DFT results

Formula  Symmetry  Case  Theory  Remark  Result
Ti(CH3)(NH)Cl3 adsorbed on N/Ti-terminated TiN(100)  -  -  RPBE//rev-vdW-DF2  the same calculation in rev-vdW-DF2 missed its lab check  formation energy relative to Ti(s), CH4(g), HCl(g), NH3(g) and H2(g) -4.19 eV
monoclinic hafnium oxide  P21/c  W in an interstitial position, charge +3, spin 1/2, about C1 symmetry, nucleus: Hf with 7 O at 2.04 to 2.25 Å, 3.86 Å from the atom with the most spin  DD-PBE0 on HSE06 geometries  hardly checked against measurements for such a metal; the isotropic part lacks core polarization  Hf-177 isotropic HFCC 9.62 MHz; axial part (A∥ − A_iso)/2 of the ¹⁷⁷Hf hyperfine tensor 0.69 MHz
gas-phase dissociative ionization e⁻ + SiMeI3 → SiI3⁺ + CH3 + 2 e⁻  -  -  r²SCAN-D4//ωB97X-D3(BJ)  not checked against measurements  thermodynamic energy threshold E_thr at 0 K 10.59 eV
amorphous GeO2  -  reaction Ge-O + HF → Ge-F + H-O of one molecule with one Ge-O bond, at one 1.76 Å bond picked for a low transition state, with the attacked Ge bonded to 4 O, and the leaving O to 2 Ge at an angle of 110° to the bond  PBE0-D3(BJ) on r²SCAN+rVV10 geometries  the same calculation in r2SCAN+rVV10 missed its lab check on reaction energies; a learned potential made the glass; the attacked bond doesn't fully break  ΔE_r with respect to the isolated gas molecule and the empty glass host (exothermic if < 0) -0.42 eV
a-InGaZnO4 (cooling rate 270 K/ps)  -  Zn atom (bonded to 4 O at 1.90 to 2.07 Å), defect-free, quenched sample 1  r²SCAN with semicore states  such values missed their lab check; a learned potential made the glass  ⁶⁷Zn quadrupole coupling constant (C_Q) -25.4 MHz
bare Mo(110)  -  Si atom (in C6H16NSi; bonded to 2 H and N, and to 3 Mo of the surface) of reacted SiH3(NiPr2) (split into C6H16NSi (on Mo) and H (on Mo)), coverage 0.89 per nm²  r²SCAN on r²SCAN+rVV10 geometries  other products may be lower  Si Bader charge (ground state) 1.44 e; Bader charge on Si in the core-hole state, including the charge of the hole 0.63 e; screening electrons gained by the adsorbate with the core hole (Bader count, which overstates charge transfer) 1.12
gas-phase reaction TaO(OMe)3 → TaO(OMe)2 + OMe  -  -  ωB97M-V//PBE0-D3(BJ)  not checked against measurements  bond-breaking enthalpy at 298 K 471.0 kJ/mol; reaction Gibbs free energy at 298 K and 1 bar 416 kJ/mol; reaction Gibbs free energy at 500 K and 1 bar 377 kJ/mol; reaction Gibbs free energy at 700 K and 1 bar 338 kJ/mol
non-crystalline In–Ga–Zn oxide with [In]:[Ga]:[Zn] = 4:2:3  -  Ga atom (bonded to 4 O; 2.52 Å from the defect) at an O vacancy (charge +2; the missing O was bonded to 2 In, 1 Ga and 1 Zn; nearest metals Zn at 1.8 Å, Ga at 2.5 Å, In at 2.6 Å, In at 2.7 Å and Zn at 3.5 Å)  DFT-r2SCAN  such values missed their lab check; a learned potential made the glass; the structure isn't a minimum in HSE06  ⁷¹Ga quadrupolar coupling constant C_Q 19.9 MHz; EFG asymmetry parameter η 0.20